Computed values

Task: estimate the CCSD(T)//ωB97X-D3(BJ) result for gaseous InMe2(NH3) (name: amminedimethylindium) (remark: not checked against measurements).
Answer: ionisation energy (vertical) 6.02 eV, AIE 5.07 eV, EA_v 0.46 eV, adiabatic electron affinity for forming the anion as weakly bound fragments 1.00 eV and E(neutral) − E(anion) at the optimised anion geometry (weakly bound fragments) 1.75 eV

Q: What does DD-PBE0 give for the F_O defect in amorphous InGaZnO4 with a low mass density of 5.53 g cm⁻³ (O site with Ga–O = 1.90 Å and In–O = 2.25, 2.25, 2.32 Å before defect formation) (remark: a learned potential made the glass; not checked against measurements; one site in one model)?
A: The energy change on filling the oxygen vacancy from ½F2 (charge 0 before and +1 after, Fermi level at the conduction band edge, negative if favourable) is -2.79 eV and the energy change on filling the oxygen vacancy from ½F2 (charge +2 before and +1 after, Fermi level at the conduction band edge, negative if favourable) is -4.43 eV.

Task: estimate the LC-ωPBE-D3(BJ)/SMD//B3LYP-D4 result for hydrolysis of the Si–O bond in Si(OH)3-OHf(OH)3 (hafnium silicate cluster model) by water in aqueous solution (3 additional explicit water molecules, pure water, associative mechanism) (remark: this method missed its lab check; the metal has fewer neighbors than in many solids, so may react far more easily than its film; the metal may hold too few waters; forms with a further bridge, which can be much lower, were left out).
Answer: Gibbs energy of activation at 25 °C taken as the largest increase from the reactants or any preceding minimum 72.1 kJ mol⁻¹ and common logarithm of the transition-state theory (TST) rate per bond per second in pure water at 25 °C 0.2

Task: estimate the ωB97X-D3(BJ) result for gaseous Sr(O2CH)⁻ (singlet, anion of: (formato)strontium).
Answer: Hirshfeld charge on Sr -0.39 e and Hirshfeld charge on the formato ligand -0.61 e

Task: estimate the ωB97M-V//r²SCAN+rVV10 result for the reaction OH* + EtSH → SEt* + H2O (surface group's replacement) on α-Al2O3(0001), hydroxylated, 15.3 bridging OH groups/nm² (1.37 nm² surface cell) (remark: not checked against measurements; the product isn't quite the equation's).
Answer: overall reaction energy, from separated reactants to separated products 2.53 eV, ΔE_rxn from the separated reactants to the adsorbed products, prior to desorption 1.59 eV and energy of desorption of the gaseous product 0.94 eV

Task: estimate the r²SCAN ΔSCF on r²SCAN+rVV10 geometries result for a surface Mo atom (bonded to 10 Mo, and to C and O of the adsorbate; level with the adsorbate-free surface's top heavy atom; one of 6 alike) beside the adsorbed product of the step Mo(CO)6 → Mo(CO)5* + CO* on clean Mo(110) surface (adsorbed at a surface density of 0.89 × 10¹⁴ per cm²) (remark: its lab check passed, but had no case like this; the product may have lower forms).
Answer: molybdenum 3d5/2 electron binding energy below the Fermi level after calibration against a single experimental peak 227.81 eV, binding energy offset of the molybdenum 3d5/2 photoemission peak from the substrate's own peak -0.08 eV, initial-state component of the Mo 3d5/2 binding energy shift with respect to the substrate line 0.05 eV and final-state contribution to the Mo 3d5/2 core-level shift relative to the substrate peak -0.13 eV

Q: What does r²SCAN+rVV10 on rescaled rev-vdW-DF2 geometries give for Mo substituting for one Al atom in the top layer of Al/Rh-terminated RhAl(110) (remark: the same calculation in rev-vdW-DF2 missed its lab check on pure metals)?
A: The reaction energy ΔE for host + Mo(s) → Mo-substituted host + Al(s) is 3.07 eV and the seg. energy (ref. like site at depth 4.3 Å, negative favors this site) is -0.66 eV.

Q: What does PBEsol ΔSCF on r²SCAN+rVV10 geometries give for a Si atom (in Br3Si; bonded to 3 Br, and to Si of the surface) of reacted SiBr4 (split into Br3Si (on Ni and Si) and Br (on Si)) on clean (010)-oriented NiSi surface (Pnma convention, b shorter than a and c) (adsorbed at a surface density of 0.89 × 10¹⁴ per cm²) (remark: its lab check passed, but had no case like this; the thin slab distorts; the surface is metastable, as it has a lower form; other products may be lower)?
A: The silicon 2p3/2 electron binding energy below the Fermi level after calibration against a single experimental peak is 101.66 eV and the binding energy offset of the silicon 2p3/2 photoemission peak from the substrate's own peak is 1.90 eV.

Task: estimate the r2SCAN result for the Σ19 (32-50)[0001] symmetric tilt grain boundary in hcp Ru (remark: not checked against measurements).
Answer: ideal work of cleavage of the bulk crystal on the GB planes 7.01 J m⁻²

Q: What does HSE06 give for a Ni dopant on an In site in bixbyite In2O3 in Ia-3 (charge 0, spin 1/2, on the In site with 6 O at a mean 2.18 Å, about Ci symmetry, nucleus: In with 6 O at 2.13 to 2.24 Å, 3.27 Å from the atom with the most spin, mean of 2 alike) (remark: the isotropic part lacks core polarization)?
A: The principal ¹¹⁵In hyperfine coupling constant of smallest magnitude is 10.8 MHz, the indium-115 hyperfine tensor eigenvalue with the second-largest absolute value is 11.1 MHz and the principal ¹¹⁵In hyperfine coupling constant of largest magnitude is 12.4 MHz.

Task: estimate the r²SCAN+rVV10 result for a single Ru adatom on two layers of pseudomorphic Ru on Ir(111) (remark: this method missed its lab check on metal adatoms; the added element's arrangement is assumed).
Answer: adatom binding energy relative to the free atom (negative = bound) -5.458 eV

Q: What does transition-state theory on rev-vdW-DF2//r²SCAN+rVV10 give for the reaction O-H* + MoOF4 → O-MoOF3* + HF on hydroxylated (-111) surface of monoclinic ZrO2, with 4.5 bridging OH groups per nm² (at a gas pressure of 10 Pa, in a 1.33 nm² simulation cell) (remark: this method missed its lab check on sticking probabilities; a lower path may exist)?
A: The log10 of the backward rate constant (s⁻¹) at 250 °C is 4.2 and the log10 of the probability of reaction per gas-surface collision at 250 °C is 0.0.

Task: estimate the PBEsol on HSE06 geometries result for a substitutional Cl atom in C in Fd-3m (charge -1, spin 1, about C2v symmetry, nucleus: C with 4 C at 1.53 to 1.55 Å, 2.33 Å from the atom with the most spin, mean of 2 alike).
Answer: isotropic HFCC for ¹³C 9.17 MHz, b(¹³C) (where A∥ = a + 2b) 0.73 MHz and integrated spin magnetization in the atom's Voronoi volume 0.017 electrons

Q: What does ωB97M-V//ωB97X-D3(BJ) give for the gas-phase ion-pair formation e⁻ + GeCl2(PMe3) → GeCl(PMe3)⁺ + Cl⁻ + e⁻ (remark: not checked against measurements)?
A: The minimum energy thermochemically required for the reaction at 0 K is 6.44 eV.

Q: What does PBE0-D3(BJ)/SMD//B3LYP-D4 give for the attack of HF(aq) that breaks the Si–N bond of Si(NHSiH3)F2-NHSiH3 (a cluster representing silicon nitride) (associative pathway, 3 additional explicit waters, etchant concentration 1 mol/L) (remark: this method missed its lab check; ωB97M-V's Si-N barriers are far below those from measured etch rates)?
A: The Gibbs energy of activation at 25 °C taken as the largest increase from the reactants or any preceding minimum is 42.9 kJ mol⁻¹ and the per-bond log10 TST rate (rate in s⁻¹) for 1 M etchant at T = 25 °C is 5.3.

Task: estimate the HSE06 (relaxed in HSE06) + transition-state theory with r²SCAN prefactors result for V_O in a-In-Ga-Zn-O (In:Ga:Zn = 3:1:2) (realization no. 2 of the 168-atom cell) (remark: a learned potential made the glass; not checked against measurements).
Answer: activation energy of the defect's diffusivity at charge +2, 100 to 400 °C 1.39 eV and Arrhenius pre-exponential of the diffusivity as log10(D_0 in cm²/s), q = +2, T = 100–400 °C -2.4

Q: What does DD-PBE0 give for V_O in a-In-Ga-Zn-O (In:Ga:Zn = 5:1:6) (site mean, E_F set to the CBM, μ = ½E(O2)) (remark: a learned potential made the glass; not checked against measurements; some of its traps are shallow in r2SCAN, and may ionise in a larger cell)?
A: The energy required to form the defect in charge state 0 is 3.21 eV.

Task: estimate the r2SCAN result for an O atom (bonded to 3 In and 1 Ga; 3.91 Å from the defect) at an O vacancy (charge +2; the missing O was bonded to 4 In and 1 Ga; nearest metals Ga at 2.2 Å, In at 2.2 Å, In at 2.4 Å, In at 2.5 Å and In at 2.6 Å) in amorphous indium gallium oxide with an atomic In:Ga ratio of 3:1 (remark: not checked against measurements; a learned potential made the glass; includes a lasting rearrangement of the glass; without the cell's charged background, about 0.2 eV higher per unit of positive charge; with the core hole its sign may differ).
Answer: O 1s XPS binding energy shift (initial-state approximation) referenced to the mean of all O sites in the defect-free film 0.45 eV and initial-state O 1s core-level shift (CLS) from the same atom's binding energy in the pristine structure -0.09 eV

Q: What does optB88-vdW//rev-vdW-DF2 give for the reaction CH3CCH* → CH3CC* + H* on Si-terminated IrSi(011) (axes b < a < c) (remark: the same calculation in rev-vdW-DF2 missed its lab check)?
A: The forward barrier E_a,fwd, referenced to the adsorbed reactant is 1.31 eV and the transition-state energy referenced to the vapour-phase reactant is -0.67 eV.

Task: estimate the HSE06 on r²SCAN geometries result for an O atom (bonded to 1 In and 3 Zn; 2.77 Å from the defect) at an O vacancy (charge +2; the missing O was bonded to 4 In; nearest metals In at 2.1 Å, In at 2.3 Å, In at 2.6 Å, In at 2.7 Å and Zn at 3.0 Å) in amorphous indium zinc oxide with an atomic In:Zn ratio of 1:1 (remark: such values missed their lab check; a learned potential made the glass; includes a lasting rearrangement of the glass).
Answer: ¹⁷O quadrupole coupling constant (C_Q) -4.42 MHz

Task: estimate the r2SCAN result for HfO2 (Pca2₁) ((111) film, 0% biaxial strain, homogeneous switching via the tetragonal phase) (remark: the same calculation in r2SCAN+rVV10 missed its lab check; real films switch at far lower fields).
Answer: E_c,int from the path's maximum slope, forward direction 19.8 MV/cm and intrinsic coercive field for backward switching, from the steepest slope of the energy path 19.7 MV/cm

Task: estimate the PBEsol result for the alternating A- and B-type close-packed steps on the (0001) surface of Co in P63/mmc (unreconstructed monatomic steps, vicinal (01-16) surface, terrace width 6.4 Å, averaged over the two alternating steps).
Answer: E_step(unrelaxed) − E_step(relaxed) per step period 39 meV, number of missing neighbors within 2.92 Å per step period, in excess of those of the terraces 2, period along the step edge 2.45 Å and step height 1.98 Å

Q: What does transition-state theory on rev-vdW-DF2//r²SCAN+rVV10 give for the reaction [C4H9O3P]H* + Hf(NMe2)4 → [C4H9O3P]Hf(NMe2)3* + HNMe2 (Hf(NMe2)4 = tetrakis(dimethylamido)hafnium) at a full inhibitor layer of butylphosphonic acid (bound by BuPO3H2 + OH* → PC4H10O3* + H2O; 3.4 per nm²) on amorphous SiO2 with 4.1 OH per nm² (1.45 nm² cell, gas at 10 Pa) (remark: not checked against measurements; a chelated product may be lower; from a constrained structure, not a true saddle; one patch of a glass that a learned potential made; the slab has a lower form; the top may be a constrained point on the way into the layer; with estimated vibrations)?
A: The log10 of the backward rate constant (s⁻¹) at 250 °C is -4.2.

Task: estimate the r²SCAN-D4//PBE0-D3(BJ) result for the gas-phase reaction BiH2(NiPr2) → BiH3 + iPrN=CMe2 (remark: not checked against measurements).
Answer: ΔH‡ (298 K), one step 210.5 kJ mol⁻¹

Q: What does transition-state theory on rev-vdW-DF2//r²SCAN+rVV10 give for the reaction SiMe3(NHSiMe3) → hmds* + H* (by N-H scission, with the H going to the surface's N; SiMe3(NHSiMe3) = hexamethyldisilazane) on clean (100) surface of TiN (at a gas pressure of 10 Pa, in a 1.16 nm² simulation cell) (remark: this method missed its lab check on sticking probabilities; the product can fall back, so it assumes a further step that takes 1 s; with estimated vibrations)?
A: The common logarithm of the net per-site reaction rate in s⁻¹ at 150 °C, competition from other reactions ignored is -12.7, the common logarithm of the net per-site reaction rate in s⁻¹ at 250 °C, competition from other reactions ignored is -12.9, the common logarithm of the net per-site reaction rate in s⁻¹ at 350 °C, competition from other reactions ignored is -13.0 and the common logarithm of the net per-site reaction rate in s⁻¹ at 450 °C, competition from other reactions ignored is -13.0.

Task: estimate the HSE06 result for a hafnium–oxygen divacancy (V_Hf–V_O) in HfO4Si in I41/amd (charge -3, spin 1/2, about Cs symmetry, nucleus: O with 1 Si at 1.63 Å and 2 Hf at 2.12 to 2.29 Å, 3.31 Å from the atom with the most spin, mean of 2 alike) (remark: the sign means little, as η is near 1).
Answer: ¹⁷O quadrupolar coupling constant C_Q 3.03 MHz and quadrupole asymmetry parameter 1

Task: estimate the r²SCAN+SOC result for AlBW in Cmcm (remark: not checked against measurements).
Answer: (ħω_p,a)² 16.6 eV², square of the intraband plasma energy along the b axis 3.90 eV² and cc component of the squared intraband plasma frequency, (ħω_p,cc)² 9.48 eV²

Q: What does RPBE//r²SCAN+rVV10 give for the etch step (*Ge)(*Si)(*SiF)SiF + HF(g) → (*Ge)(*Si)SiF2 + *SiHF (HF breaking the Si-Si dimer bond; Ge in place of one of the site's Si neighbours) on Si(100) 2×1 with both atoms of every dimer bearing one F (1.18 nm² surface cell) (remark: not checked against measurements)?
A: The energy of adsorption before the reaction step (negative if bound) is 0.00 eV and the reaction energy referenced to the separated reactants is -0.91 eV.

Q: What does r2SCAN give for an O vacancy (charge +1; the missing O was bonded to 3 Ga; nearest metals Ga at 1.8 Å, Ga at 2.2 Å, Ga at 2.2 Å, Ga at 2.7 Å and Ga at 3.4 Å) in amorphous indium gallium oxide with an atomic In:Ga ratio of 1:5 (remark: not checked against measurements; a learned potential made the glass; this form is never the stable one in HSE06)?
A: The In, Ga and H hyperfine-induced ESR width (SD of the full spectrum about its centre) is 127.4 mT, the standard deviation of the full EPR spectrum due to In, Ga and H hyperfine splittings excluding the largest-contributing nucleus is 19.1 mT and the participation ratio (PR) of the spin density as a fraction of a roughly 180-atom cell is 0.025.

Q: What does HSE06 on r²SCAN geometries give for an O atom (neighbours Ga at 1.88 Å (which has 5 O), In at 2.03 Å (5 O), In at 2.15 Å (6 O); 2.77 Å from the defect) at interstitial H (charge -1; as H on metal; nearest metals Zn at 1.8 Å, In at 1.8 Å, In at 2.8 Å, Ga at 2.9 Å and In at 3.0 Å) in amorphous mixed oxide of indium, gallium and zinc in the atomic proportions 4:1:1 (remark: such values missed their lab check; a learned potential made the glass; usually not the lowest form at this charge)?
A: The ¹⁷O quadrupole coupling constant (C_Q) is 5.72 MHz and the η (EFG) is 0.37.

Q: What does RPBE give for a W dopant on a Mo site in α-MoSi2 (remark: not checked against measurements)?
A: The lowest principal elastic dipole moment (positive sign: defect expands the lattice) is 0.1 eV, the median of the three elastic dipole tensor eigenvalues (positive when the crystal tends to expand) is 0.5 eV and the largest eigenvalue of the defect force-dipole tensor (positive when the defect expands the lattice) is 0.5 eV.

Task: estimate the a collision-limit estimate on ωB97M(2)//PBE0-D3(BJ) result for the gas-phase reaction AgCl → Ag + Cl (remark: not checked against measurements).
Answer: maximum possible log10 k∞ at 200 °C, k∞ in s⁻¹ -19.6, maximum possible log10 k∞ at 300 °C, k∞ in s⁻¹ -13.6 and maximum possible log10 k∞ at 400 °C, k∞ in s⁻¹ -9.4